GGA-PBEsol predicts that TiMn in P4/nmm has a formation enthalpy of -0.09 eV atom⁻¹. HSE gives Co in P4132 (-4.5% biaxial strain in the (110) plane) a magnetic moment of 1.88 Bohr magnetons per atom. Experimentally, unstrained Co (phase not stated) has a saturation moment per atom of 1.72 μB (saturation moment).